Computed values

formula	space group	case	theory	remark	result	observed
Li2FeF5	C2/c	-	r2SCAN+U	-	F rms displacement from equilibrium along a, ⟨u_a²⟩^(1/2), at 298 K 0.118 Å; square root of the b-axis mean-square displacement of F at 298 K 0.106 Å; root-mean-square displacement of fluorine along the c axis at 298 K 0.114 Å	-
Li4RhH4	#87	-	r2SCAN meta-GGA	-	ħΩ_p 4.0 eV; v_F,rms 0.66 ×10⁶ m/s; Allen–Dynes logarithmically averaged phonon energy 43 meV; ħω̄_2 79 meV; λ⟨ω²⟩ 2000 meV²; phonon energy ħω where cumulative λ(ω) reaches λ/2 44 meV	-
ScSiTe3	#162	-	r2SCAN+rVV10 and r2SCAN	-	Raman shift of the strongest line 148 cm^-1; strongest Raman peak area as % of total spectral area 37; Raman scattering efficiency S of the strongest mode 6600 ×10⁻⁹ per cm per sr; total Raman scattering efficiency S 18000 ×10⁻⁹ per cm per sr; mean ε_∞ 9.35	-
Nd3CuSiS7	#173	-	r2SCAN meta-GGA	-	ordinary refractive index 2.628; n_c 2.557	-
Mg2CdTeSe2	#36	-	r2SCAN+rVV10	-	lattice vibrational free energy at 50 K 28 meV per atom; lattice vibrational free energy at 100 K 23 meV per atom; lattice vibrational free energy at 200 K 0.0 meV per atom; lattice vibrational free energy at 298 K -34 meV per atom; lattice vibrational free energy at 600 K -181 meV per atom; lattice vibrational free energy at 1000 K -435 meV per atom	-
Cu2MnGeTe4	I-42m	-	HSE06 hybrid DFT	-	optical permittivity ε_opt 10.3; n 3.21; refractive index anisotropy (Δn) 0.186; reflectivity below the band gap 0.275; electronic polarizability volume 39.6 Å³ per formula unit	-
Sr3TbRhO6	R-3c	at 600 K	r2SCAN meta-GGA	-	percentage ratio of third-order to harmonic forces under classical thermal sampling 21; % of heat-carrying phonon scattering from 4ph processes 8; percent of lattice heat conduction due to interband phonon tunneling 19	-
CaIn2ZrO6	#146	-	r2SCAN meta-GGA	-	Kurtz–Perry effective second-harmonic generation coefficient d_KP 1.56 pm/V; d_max for E(2ω) ∥ E(ω) 2.26 pm/V; Miller's delta 0.050 pm/V	-
BiB2O4(OH)	#144	-	r2SCAN meta-GGA	-	average on-site force constant of Bi 187 N/m; average on-site force constant of H 274 N/m; average on-site force constant of B 498 N/m; average on-site force constant of O 371 N/m	-
KCuS	#62	mobile holes (h⁺)	r2SCAN with spin–orbit coupling	-	Seebeck coefficient S at T = 900 K and doping concentration 1e+18 cm⁻³ 749 μV K⁻¹; Seebeck coefficient S at T = 900 K and doping concentration 1e+19 cm⁻³ 550 μV K⁻¹; Seebeck coefficient S at T = 900 K and doping concentration 1e+20 cm⁻³ 351 μV K⁻¹; Seebeck coefficient S at T = 900 K and doping concentration 1e+21 cm⁻³ 146 μV K⁻¹	-
AlSiP	#160	-	r2SCAN meta-GGA	-	electron Fröhlich coupling constant 0.175; electron polaron stabilization energy 10 meV; conduction-band polaron mass 0.37 m_0; Fröhlich α (holes) 0.171; polaron binding energy E_p (holes) 9.9 meV; hole polaron effective mass 0.56 m_0	-
orthorhombic AgInS2	-	-	r2SCAN meta-GGA	-	refractive index n_a (E ∥ a) 2.529; n (E ∥ b) 2.517; n_c 2.556	AgInS2 (chalcopyrite, I-42d): refractive index 2.5
wurtzite GaSb	#186	-	r2SCAN+rVV10	-	mass-specific isochoric heat capacity at 298 K 0.248 J g⁻¹ K⁻¹	-
CsFeMo2O8	#147	-	r2SCAN+U	-	average phonon frequency of the Cs atoms 57 cm^-1; average phonon frequency of the Fe atoms 241 cm^-1; average phonon frequency of the Mo atoms 297 cm^-1; average phonon frequency of the O atoms 426 cm^-1	-
PtIn6Ga2O8	Fm-3m	-	r2SCAN meta-GGA	without LO-TO splitting	highest-frequency Γ mode without LO–TO splitting 626 cm^-1	-
BiSb3Te6	#166	-	HSE06 with spin–orbit coupling	-	intrinsic charge-carrier density (n_i, 300 K) 3.9e+17 cm⁻³; intrinsic charge-carrier density (n_i, 600 K) 6.3e+18 cm⁻³; intrinsic charge-carrier density (n_i, 900 K) 2.2e+19 cm⁻³	-